Calculated properties

Q: What does harmonic transition-state theory on RPBE//rev-vdW-DF2 give for AlH(N(CH$_{3}$)$_{2}$)* → Al(N(CH$_{3}$)$_{2}$)* + H* on Mo(110)?
A: The log10 of the backward rate constant in s⁻¹ (300 °C, per site at unit coverages) is 10.7.

Task: estimate the HISS result for the As$_\text{O}$ defect in monoclinic gallium oxide (O sublattice position coordinated by 3 Ga atoms, mean separation 1.91 Å, total spin magnetization 1 μB (charge state +2), 0 μB (charge state +1), metastable state of the +1 defect) (remark: one charge is never the lowest (negative U); this method missed its lab check).
Answer: transition level above valence band (+2/+1) 2.79 eV and transition level below conduction band (+2/+1) 2.60 eV

Task: estimate the optB88-vdW//r2SCAN+rVV10 result for the reaction [C4H11N]* + HfCl4 → [C4H11N]·HfCl4* at a full inhibitor layer of butylamine (bound by BuNH2 → C4H11N*; 1.7 per nm²) on a-Si$_{3}$N$_{4}$ slab terminated by NH$_{2}$ (4.3 nm⁻²) and NH (4.3 nm⁻²) (1.16 nm² surface unit cell) (remark: not checked against measurements; its edge-sharing tetrahedra may be unusually reactive; one patch of a glass that a learned potential made; the reference layer relaxed to a lower form; the slab has a lower form).
Answer: reaction energy (from the separated reactants to the adsorbed products) -1.62 eV

Q: What does r2SCAN+rVV10 give for orthorhombic Pca2₁ Hf$_{0.5}$Zr$_{0.5}$O$_{2}$ ((111) epitaxial film, biaxial strain of 0%, alloy modelled by one Hf$_{16}$Zr$_{16}$O$_{64}$ SQS, spatially uniform switching by oxygen transit through the metal planes, via Pbcm) (remark: this method missed its lab check; real films switch at far lower fields)?
A: The intrinsic coercive field from the path's steepest slope (forward) is 15.7 MV/cm and the intrinsic coercive field from the path's steepest slope (backward) is 15.8 MV/cm.

Task: estimate the HSE06 on r2SCAN geometries result for an O atom (bonded to 1 Ga and 2 Zn; 3.43 Å from the defect) at an O vacancy (charge +2; the missing O was bonded to 3 Ga; nearest metals Ga at 2.0 Å, Ga at 2.2 Å, Ga at 2.4 Å, Zn at 3.1 Å and Ga at 3.1 Å) in amorphous Ga-Zn-O with Ga:Zn = 2:1 (remark: such values missed their lab check; a learned potential made the glass; the sign means little, as η is near 1).
Answer: quadrupole coupling C_Q of ¹⁷O -3.62 MHz

Q: What does binary-encounter-Bethe (BEB) theory on Hartree-Fock orbitals with an ωB97M-V threshold give for gaseous Ta(NtBu)Br2 (name: dibromo(tert-butylimido)tantalum) (remark: not checked against measurements; Hartree-Fock's electronic state may differ from DFT's)?
A: The electron-impact ionization rate coefficient (Maxwellian electrons, kT = 2 eV) is 6.4e-16 m³/s, the electron-impact ionization rate coefficient (Maxwellian electrons, kT = 3 eV) is 5.1e-15 m³/s, the electron-impact ionization rate coefficient (Maxwellian electrons, kT = 5 eV) is 3.3e-14 m³/s and the electron-impact ionization rate coefficient (Maxwellian electrons, kT = 10 eV) is 1.7e-13 m³/s.

Task: estimate the LAK on r2SCAN geometries result for an O atom (bonded to 2 Ga and 2 Zn; 3.10 Å from the defect) at an O vacancy (charge 0; the missing O was bonded to 2 Ga and 1 Zn; nearest metals Ga at 1.5 Å, Ga at 1.6 Å, Zn at 2.0 Å, Zn at 2.7 Å and Zn at 3.6 Å) in amorphous Ga-Zn-O with Ga:Zn = 1:2 (remark: such values missed their lab check; a learned potential made the glass).
Answer: quadrupole coupling C_Q of ¹⁷O 2.38 MHz

Task: estimate the r2SCAN on r2SCAN+rVV10 geometries result for the reaction Si-C + NH3 → Si-NH2 + H-C of one molecule with one Si-C bond in hydrogen-free a-SiOC containing 9 at.% carbon (Si$_{42}$C$_{10}$O$_{64}$ cell) (attack at Si bearing 3 O and 1 C, at one 1.94 Å bond selected for a low-energy TS, leaving C attached to 4 Si with its other bonds at 106°, 110° and 114° to this one) (remark: not checked against measurements; the glass is a bond-switching model).
Answer: energy of the molecule beside the bond before it reacts (relative to the free gas and the empty glass) -0.51 eV

Q: What does rev-vdW-DF2 give for the surface reaction SiH$_{3}$SiH_ads → SiH$_{3}$_ads + SiH_ads on Mo$_{5}$Si$_{3}$(110), Si termination (remark: not checked against measurements)?
A: The reaction energy (each species adsorbed separately) is -0.59 eV.

Q: What does ωB97M-V//ωB97X-D3(BJ) give for the gas-phase dissociative electron attachment e⁻ + GaCl2(PH3) → GaCl(PH3)⁻ + Cl (remark: not checked against measurements)?
A: The thermochemical threshold energy at 0 K is 2.10 eV.

Q: What does r2SCAN + T-matrix and Boltzmann transport give for the N$_\text{i}$ defect in Si (silicon) (uncharged, spin magnetic moment 1 μ$_{B}$) (remark: this method missed its lab check; leaves out scattering by the defect's spin or reorientation)?
A: The threshold defect concentration (lowering the lattice thermal conductivity at 300 K by 10%) is 1e+19 cm⁻³ and the threshold defect concentration (lowering the lattice thermal conductivity at 300 K by 50%) is 2e+20 cm⁻³.

Q: What does CCSD(T)//ωB97X-D3(BJ) give for gaseous CuF (name: copper monofluoride) (remark: not checked against measurements)?
A: The adiabatic ionization energy is 10.54 eV, the vertical electron affinity is 1.23 eV, the adiabatic electron affinity is 1.22 eV and the anion vertical detachment energy is 1.36 eV.